Simulation summary

Pt3Fe intermetallic (P4/mmm, No. 123), (001) plane strained biaxially by +1.2% by GGA-PBE => electronic DOS in a window of about ±0.4 eV centered on the Fermi energy 0.982 states/eV per atom, highest spin moment of any atom 3.303 μ_B, strain energy per atom 3.461 meV/atom, average in-plane stress (σxx + σyy)/2 (tensile > 0) 2.886 GPa [expt.: unstrained Pt3Fe (Pm-3m): ordered moment = 3.3 μB (for Fe)]
ZrTiV2Co4Si4 (Pm, No. 6), (001) plane strained biaxially by +1% by GGA-PBE => electronic DOS in a window of about ±0.4 eV centered on the Fermi energy 0.830 states/eV per atom, strain energy per atom 2.560 meV/atom, average in-plane stress (σxx + σyy)/2 (tensile > 0) 3.168 GPa